Computed values

Crystal & Symmetry & Functional & Result \\
\hline
orthorhombic MgCr6Ge6 & Amm2 & r²SCAN & occupation n_3d per Cr atom 5.1; DOS-weighted average of E − EF over occupied Cr 3d states -2.24 eV; occupation n_4s per Ge atom 1.4; DOS-weighted average of E − EF over occupied Ge 4s states -8.88 eV; occupation n_4p per Ge atom 3.0; DOS-weighted average of E − EF over occupied Ge 4p states -3.37 eV \\
RbHgMnBr5 & C2/c & r²SCAN+U+rVV10 & occupation n_4p per Rb atom 6.0; mean energy of the filled rubidium 4p states measured from the valence band edge -9.27 eV; occupation n_5d per Hg atom 10; mean energy of the filled mercury 5d states measured from the valence band edge -5.69 eV; occupation n_3d per Mn atom 5.2; mean energy of the filled manganese 3d states measured from the valence band edge -2.84 eV \\
orthorhombic Ba3Sr3Ag2Zn & Amm2 & r²SCAN & occupation n_5p per Ba atom 6.0; DOS-weighted average of E − EF over occupied Ba 5p states -14.35 eV; occupation n_4d per Ag atom 9.9; DOS-weighted average of E − EF over occupied Ag 4d states -4.73 eV; occupation n_3d per Zn atom 10; DOS-weighted average of E − EF over occupied Zn 3d states -7.08 eV \\
monoclinic Pb5Zr3Ti2O15 & Cm & r²SCAN & occupation n_3d per Ti atom 2.0; mean energy of the filled titanium 3d states measured from the valence band edge -3.20 eV; occupation n_2p per O atom 4.9; mean energy of the filled oxygen 2p states measured from the valence band edge -2.31 eV \\
tetragonal Ti2MnPtC & P4/mmm & r²SCAN & occupation n_2p per C atom 3.5; DOS-weighted average of E − EF over occupied C 2p states -4.26 eV \\
triclinic K8ThMo6O24 & P-1 & r²SCAN & occupation n_3p per K atom 6.0; mean energy of the filled potassium 3p states measured from the valence band edge -10.72 eV; occupation n_6d per Th atom 1.3; mean energy of the filled thorium 6d states measured from the valence band edge -2.83 eV; occupation n_5f per Th atom 0.6; mean energy of the filled thorium 5f states measured from the valence band edge -1.65 eV \\
tetragonal CaPd2GaSi & P4/nmm & r²SCAN & occupation n_4d per Pd atom 9.3; DOS-weighted average of E − EF over occupied Pd 4d states -3.85 eV; occupation n_4s per Ga atom 1.2; DOS-weighted average of E − EF over occupied Ga 4s states -6.47 eV; occupation n_4p per Ga atom 2.3; DOS-weighted average of E − EF over occupied Ga 4p states -3.08 eV \\
triclinic C22H24Er2O16 & P-1 & r²SCAN+rVV10 & occupation n_2p per O atom 4.8; mean energy of the filled oxygen 2p states measured from the valence band edge -3.26 eV \\
Ag6CdTe4 & I-42m & r²SCAN+rVV10 & occupation n_4d per Ag atom 9.9; DOS-weighted average of E − EF over occupied Ag 4d states -4.60 eV; occupation n_4d per Cd atom 10; DOS-weighted average of E − EF over occupied Cd 4d states -9.17 eV; occupation n_5s per Te atom 1.9; DOS-weighted average of E − EF over occupied Te 5s states -11.57 eV \\
orthorhombic Ba3(CN2)2 & Immm & r²SCAN & occupation n_5p per Ba atom 5.9; DOS-weighted average of E − EF over occupied Ba 5p states -14.72 eV; occupation n_2p per C atom 2.0; DOS-weighted average of E − EF over occupied C 2p states -7.86 eV; occupation n_2p per N atom 4.0; DOS-weighted average of E − EF over occupied N 2p states -6.13 eV \\
monoclinic Fr3AlGe2O7 & C2/c & r²SCAN & occupation n_3p per Al atom 0.7; mean energy of the filled aluminum 3p states measured from the valence band edge -3.61 eV; occupation n_4s per Ge atom 0.6; mean energy of the filled germanium 4s states measured from the valence band edge -6.94 eV; occupation n_4p per Ge atom 1.0; mean energy of the filled germanium 4p states measured from the valence band edge -3.80 eV \\
Mn3O5F & P-1 & r²SCAN+U & occupation n_3d per Mn atom 4.8; DOS-weighted average of E − EF over occupied Mn 3d states -4.82 eV; occupation n_2p per O atom 5.0; DOS-weighted average of E − EF over occupied O 2p states -3.98 eV; occupation n_2p per F atom 5.6; DOS-weighted average of E − EF over occupied F 2p states -6.06 eV \\
trigonal KCoZnH6 & P312 & r²SCAN & occupation n_1s per H atom 1.4; mean energy of the filled hydrogen 1s states measured from the valence band edge -3.44 eV \\
tetragonal Mg4PtCu & I422 & r²SCAN & occupation n_5d per Pt atom 9.5; DOS-weighted average of E − EF over occupied Pt 5d states -3.66 eV; occupation n_3d per Cu atom 9.8; DOS-weighted average of E − EF over occupied Cu 3d states -3.31 eV \\
monoclinic Hg2ReO5(OH) & Cm & r²SCAN+rVV10 & occupation n_1s per H atom 0.3; mean energy of the filled hydrogen 1s states measured from the valence band edge -6.18 eV \\
orthorhombic Nb3Rh3Pd2 & Immm & r²SCAN & occupation n_4d per Nb atom 4.1; DOS-weighted average of E − EF over occupied Nb 4d states -2.68 eV; occupation n_4d per Rh atom 8.2; DOS-weighted average of E − EF over occupied Rh 4d states -2.99 eV; occupation n_4d per Pd atom 9.2; DOS-weighted average of E − EF over occupied Pd 4d states -3.55 eV \\